First-principles data

[r2SCAN+rVV10] slab model of the orthorhombic Pca21 HfO2 (010) surface (free-standing, 4 cation layers), polar axis c, with 2 H2O taken up on each face per 26 Å² cell (remark: not checked against measurements): surface stress f along the 5.04 Å cell axis (f > 0 for tension) = -1.42 N/m, tension-positive surface stress at right angles to the cell's 5.04 Å side = -1.76 N/m, magnitude of the surface shear stress along the 5.04 Å cell edge = 0.00 N/m
[r2SCAN+rVV10] slab model of the orthorhombic Pca21 Hf0.5Zr0.5O2 (001) surface (free-standing, 6 cation layers), polar axis c, Hf and Zr in alternate planes, with 1 × (Cl⁻ added on the positive face and H⁺ added on the negative face) per 26 Å² cell (remark: not checked against measurements): surface stress f along the 5.04 Å cell axis (f > 0 for tension) = 0.92 N/m, tension-positive surface stress at right angles to the cell's 5.04 Å side = -1.63 N/m, magnitude of the surface shear stress along the 5.04 Å cell edge = 0.94 N/m